Computed values

Compound	Symmetry	System	Theory	Remark	Result
bare AlN(10-10)	-	Al atom (in C4H10AlO; bonded to O and C, and to 2 N of the surface) of reacted AlMe2(OiPr) (split into C4H10AlO (on Al and N) and CH3 (on Al)), coverage 0.59 per nm²	r2SCAN ΔSCF on r2SCAN+rVV10 geometries	its lab check passed, but had no case like this; other products may be lower	core-level Al 2p3/2 binding-energy shift (relative to the substrate's own line) 1.41 eV; initial-state part of the Al 2p3/2 shift (relative to the substrate's own line) 1.10 eV; final-state (screening) part of the Al 2p3/2 shift (relative to the substrate's own line) 0.31 eV
Ta(110) with a terrace F coverage of 7.3 nm⁻²	-	etch step *TaOF + *F → TaOF2(g) (the Ta is an adatom, and takes F from the terrace), 1.23 nm² cell	r2SCAN+rVV10	the open-shell product is less sure	zero-point correction to the reaction energy (to the separated products) -0.03 eV
Ge4SeS3	P-1	O-for-Se substitution, an ordered alloy	r2SCAN+rVV10	-	Bader charge of the O atom (defect charge 0) -1.27 e; Bader charge of the O atom (defect charge -2) -1.29 e
a-Ga2O3	-	Ga atom (bonded to 4 O; 3.63 Å from the defect) at interstitial H (charge -1; as a hydroxyl; nearest metals Ga at 2.4 Å, Ga at 2.5 Å, Ga at 2.7 Å, Ga at 2.9 Å and Ga at 3.2 Å)	HSE06 on r2SCAN geometries	such values missed their lab check; a learned potential made the glass; metals trap two of the electrons; includes a lasting rearrangement of the glass	quadrupole coupling C_Q of ⁷¹Ga 7.9 MHz
amorphous In-Ga-Zn oxide (In:Ga:Zn = 1:4:1)	-	O atom (bonded to 1 In, 1 Ga and 1 Zn; 3.86 Å from the defect) at an O vacancy holding one H (charge +1; as H on metal; the missing O was bonded to 1 In and 2 Ga; nearest metals Ga at 2.0 Å, In at 2.1 Å, Ga at 2.2 Å, Ga at 3.1 Å and In at 3.6 Å)	r2SCAN	not checked against measurements; a learned potential made the glass; without the cell's charged background, about 0.2 eV higher per unit of positive charge; with the core hole its sign may differ	initial-state O 1s binding-energy shift (relative to its element's mean in the defect-free film) -0.49 eV; initial-state O 1s binding-energy shift (relative to the same atom without the defect) 0.01 eV
V_As defect in the vicinity of the interface between HfO2 and the Ga-terminated (001) surface of GaAs	-	4.7 Å into the GaAs from interface 1, the upper cation-terminated (001) face of GaAs against HfO2, at a site bonded to 4 Ga, Fermi level at the VBM of GaAs, against grey As	HISS	one site in one model; the defect moves or rebonds away from this site; not checked against measurements	formation energy (charge -3) 7.53 eV
fluorite CaF2	-	complex of an O-for-F substitution and an O-for-F substitution, charge 0, D2h symmetry, local vibrational mode: the 3rd highest of 3	r2SCAN	may lie within the host's longitudinal optical band	harmonic wavenumber 451 cm-1
a C dangling bond (backed by three Si) with added O near the interface of SiO2 on the polar faces of 4H-SiC	-	1.0 Å into the 4H-SiC from interface 2, the C face, (000-1), of 4H-SiC against SiO2	HSE06	one site in one model; this method missed its lab check	isotropic O-17 hyperfine coupling of the atom with the most spin (charge state +1) -31.8 MHz
atomic H adsorbed on Si-terminated NbSi2(10-12) precovered with 13.7 F per nm²	-	1.53 nm² cell	optB88-vdW//rev-vdW-DF2	the same calculation in rev-vdW-DF2 missed its lab check on clean surfaces; the surface itself rearranges; may include a further rebuilding of the surface	formation energy (against H2(g)) -0.31 eV; change in adsorption energy from the clean surface (positive if weaker) 0.11 eV
the reaction Ti(CH3)2Cp2(g) + 2/3 Si3H8(g) → TiSi2(s) + 4 CH3CCH(g) + 8/3 H2(g)	-	-	ωB97M-V with measured sublimation enthalpies and rev-vdW-DF2's formation energy of the solid	this method missed its lab check	reaction enthalpy at 298 K 4.62 eV
isolated F adatom on Ir(110)	-	-	transition-state theory on r2SCAN+rVV10 with PBEsol's prefactor	this method missed its lab check on barriers; the program warned about an electronic state; the slab's magnetism may be an artefact	rate per path of hopping in the easiest direction (25 °C) 1.7e+09 s⁻¹; rate per path of hopping in the easiest direction (100 °C) 8e+09 s⁻¹; rate per path of hopping in the easiest direction (250 °C) 4.7e+10 s⁻¹; rate per path of hopping in the easiest direction (400 °C) 1.2e+11 s⁻¹
bare Pd(111)	-	surface Pd atom (bonded to 9 Pd, and to C of the adsorbate; 0.1 Å above the adsorbate-free surface's top heavy atom) beside intact adsorbed acetylacetone (enol), coverage 0.95 per nm²	RPBE ΔSCF on r2SCAN+rVV10 geometries	its lab check passed, but had no case like this	core-level Pd 3d5/2 binding energy (from the Fermi level, calibrated to one measured line) 335.42 eV; core-level Pd 3d5/2 binding-energy shift (relative to the substrate's own line) 0.34 eV
rutile GeO2	-	Rh-for-Ge substitution, charge 0, spin 1/2, about D2h symmetry, nucleus: O with 2 Ge at 1.86 to 1.89 Å and 1 Rh at 1.95 Å, 1.95 Å from the atom with the most spin, mean of 4 alike	r2SCAN on HSE06 geometries	-	quadrupole coupling eQVzz/h of ¹⁷O 7.88 MHz; net spin on the atom (in its Voronoi cell) 0.040 electrons
reaction Al(iPr-amd)(C2H5)* → Al(iPr-amd)* + C2H5* on Al-terminated Ni2Al3(10-11)	-	iPr-amd: N,N'-diisopropylacetamidinate	harmonic transition-state theory on r2SCAN+rVV10//rev-vdW-DF2	the same calculation in rev-vdW-DF2 missed its lab check on barriers; the barrier may be far too high, as the top wasn't joined to the reactant; no saddle, as the path falls straight to the products	log10 of the forward rate constant in s⁻¹ (200 °C) 4.3; log10 of the forward rate constant in s⁻¹ (300 °C) 6.3; log10 of the forward rate constant in s⁻¹ (400 °C) 7.7; log10 of the backward rate constant in s⁻¹ (300 °C, per site at unit coverages) 8.2
4H-SiC	-	complex of a Mg-for-Si substitution and an interstitial F atom, 4H polytype, charge 0, Cs symmetry, local vibrational mode: the 6th highest of 6, in a phonon gap	r2SCAN	its lab check passed, but had no case like this	isotope shift of the harmonic wavenumber (²⁶Mg in place of ²⁴Mg at the defect's Mg) -6.3 cm-1; isotope shift of the harmonic wavenumber (¹³C in place of ¹²C at a C 1.45 Å from the defect's F) -7.8 cm-1
amorphous mixed oxide of indium, gallium and zinc in the atomic proportions 2:1:3	-	Zn atom (bonded to 4 O; 3.17 Å from the defect) at an O vacancy holding one H (charge -1; as H on metal; the missing O was bonded to 1 In and 3 Zn; nearest metals Zn at 2.0 Å, Zn at 2.2 Å, In at 2.2 Å, Zn at 2.4 Å and Zn at 3.2 Å)	r2SCAN	such values missed their lab check; a learned potential made the glass; it may ionize in a larger cell; metals trap two of the electrons, and in HSE06 such forms are almost never as stable as charge +1	quadrupole coupling C_Q of ⁶⁷Zn 16.8 MHz; field-gradient asymmetry η 0.20
zircon (ZrSiO4)	-	complex of a La-for-Zr substitution and an interstitial H atom, charge +1, spin 1/2, about C1 symmetry	PBEsol on HSE06 geometries	this charge is never the stable one	net spin on all the H atoms 0.00 electrons; net spin on all the La atoms 0.01 electrons; net spin on all the O atoms 1.02 electrons; net spin on all the Si atoms -0.01 electrons; net spin on all the Zr atoms -0.02 electrons
gas-phase ligand exchange B(CH3)3 + Si(CH3)3(N(CH3)2) → B(CH3)2(N(CH3)2) + Si(CH3)4	-	-	r2SCAN-D4//ωB97X-D3(BJ)	not checked against measurements	activation enthalpy at 298 K (from separated reactants, singlet path) 138.9 kJ/mol
OH on Se's site in free-standing monolayer SnSe (puckered)	-	-	rev-vdW-DF2	a carrier spreads over the cell; a lower bound, as the guest's own compounds aren't counted; not checked against measurements	formation energy when neutral (Sn-rich, with O from O2 gas and H from H2 gas) -1.66 eV; formation energy when neutral (Se-rich, with O from O2 gas and H from H2 gas) -0.97 eV
elementary step cyclo[C(CHCH)CHCHCHCH]* → cyclo[C(CHC)CHCHCHCH]* + H* on the Al/Ru-terminated RuAl(110) surface	-	-	harmonic transition-state theory on RPBE//rev-vdW-DF2	-	log10 of the forward rate constant in s⁻¹ (200 °C) 7.6; log10 of the forward rate constant in s⁻¹ (300 °C) 8.6; log10 of the forward rate constant in s⁻¹ (400 °C) 9.3; log10 of the backward rate constant in s⁻¹ (300 °C, per site at unit coverages) 7.0
B-doped silica glass with B/Si = 4/15 (simulated as Si30B8O72)	-	reaction Si-O + H2 → Si-H + H-O of one molecule with one Si-O bond, mean over 3 typical bonds	r2SCAN+rVV10	this method missed its lab check on reaction energies; the glass is a bond-switching model	reaction energy (from the free gas and the empty glass, negative if favourable) 1.39 eV
hexagonal BN	-	complex of a C-for-B substitution and a vacancy on the B sublattice, at the measured lattice, charge 0, spin 1, about Cs symmetry, nucleus: B with 3 N at 1.40 to 1.45 Å, 1.4 Å from the atom with the most spin	r2SCAN on HSE06 geometries	not fully relaxed	quadrupole coupling eQVzz/h of ¹¹B 3.54 MHz; net spin on the atom (in its Voronoi cell) 0.002 electrons
cubic SiC (3C, F-43m) doped with 7.6×10²⁰ cm⁻³ Cd (1.56% of the Si sites)	-	periodic array of neutral dopants, at the undoped r2SCAN lattice, no spin-orbit coupling	TASK on r2SCAN geometries	not checked against measurements	shift of the conduction band edge on doping (aligned at the host's cores) 0.092 eV; spectral weight kept by the conduction band edge 96 %; share of the conduction band edge on Cd 1.8 %; spin splitting of the conduction band edge (minority minus majority) 0.008 eV
HfZrO4	Pc	Ta on Hf's site next to interstitial H, net spin 1 μB at charge +1 and 0 μB at charge 0, in a metastable form at charge +1	HSE06 + one-dimensional multiphonon theory	one charge is never the lowest (negative U); a lower electronic state was found; one vibration describes it poorly; the host also self-traps holes; such values missed their lab check badly, and real capture can be far faster	direct multiphonon capture cross-section at 300 K (hole capture at charge 0) 4.2e-17 cm²; direct multiphonon capture cross-section at 150 K (hole capture at charge 0) 4.5e-17 cm²; direct multiphonon capture cross-section at 450 K (hole capture at charge 0) 5.2e-17 cm²; direct multiphonon capture coefficient at 300 K (hole capture at charge 0) 3.1e-10 cm³/s; activation energy of the capture cross-section near 300 K (hole capture at charge 0) 0.01 eV